Computed values

Crystal	Symmetry	Case	Method	Remark	Isotropic ⁶⁹Ga hyperfine coupling a [MHz]	Axial ⁶⁹Ga hyperfine coupling b (A∥ = a + 2b) [MHz]
wurtzite gallium mononitride	-	Pt_i defect, charge +3, spin 1/2, about C1 symmetry, nucleus: Ga with 4 N at 1.89 to 1.99 Å and 1 Ga at 2.73 Å, 3.94 Å from the atom with the most spin	HSE06	this charge is never the stable one; the isotropic part lacks core polarization	9.06	7.31
zinc-blende gallium monophosphide	F-43m, no. 216	Cu_Ga defect, charge 0, spin 1, about C3v symmetry, nucleus: Ga with 4 P at 2.34 to 2.37 Å, 3.8 Å from the atom with the most spin, mean of 3 alike	DD-PBE0 on HSE06 geometries	sensitive to the k-mesh; rough, as it's sensitive to the k-mesh; the isotropic part lacks core polarization	3.19	2.52
cubic gallium monoarsenide	-	Ag_Ga defect, charge -1, spin 1/2, about C1 symmetry, nucleus: Ga with 4 As at 2.43 to 2.47 Å, 2.43 Å from the atom with the most spin	r²SCAN on HSE06 geometries	sensitive to the k-mesh; the isotropic part lacks core polarization; in a test radical the isotropic part was over 25% off the all-electron value	-21.9	2.04
β-gallium sesquioxide	C2/m, no. 12	C_O-Be_Ga associate, charge 0, spin 1/2, on the Ga site with 4 O at a mean 1.84 Å and the O site with 3 Ga at a mean 1.87 Å, about C1 symmetry, nucleus: Ga with 4 O at 1.83 to 1.87 Å, 4.75 Å from the atom with the most spin	HSE06	this charge is never the stable one; the isotropic part lacks core polarization	21.5	1.31
α-quartz SiO2	P3221	Ga on Si's site next to Ge on Si's site, charge +1, spin 1, about C1 symmetry, nucleus: Ga with 4 O at 1.73 to 1.95 Å, part of the defect, 1.95 Å from the atom with the most spin	DD-PBE0 on HSE06 geometries	the isotropic part lacks core polarization	-67.8	1.07
diamond cubic elemental silicon	Fd-3m, no. 227	Cr_i-Ga_Si associate, charge 0, spin 5/2, about C3v symmetry, nucleus: Ga with 4 Si at 2.33 to 2.47 Å and 1 Cr at 2.51 Å, part of the defect, 2.51 Å from the atom with the most spin	r²SCAN on HSE06 geometries	the isotropic part lacks core polarization; in a test radical the isotropic part was over 25% off the all-electron value	-15.7	-1.92
rutile titanium(IV) oxide	-	H_i-Ga_Ti associate, charge -1, spin 1/2, about C1 symmetry, nucleus: Ga with 6 O at 1.94 to 2.03 Å, part of the defect, 3.5 Å from the atom with the most spin	DD-PBE0 on HSE06 geometries	the isotropic part lacks core polarization	1.73	0.25
sapphire (aluminum(III) oxide)	-	Ga_Al-Cl_O associate, charge +2, spin 1/2, about C1 symmetry, nucleus: Ga with 4 O at 1.80 to 2.11 Å and 1 Cl at 2.33 Å, part of the defect, 2.63 Å from the atom with the most spin	PBEsol on HSE06 geometries	the isotropic part lacks core polarization	-11.0	0.71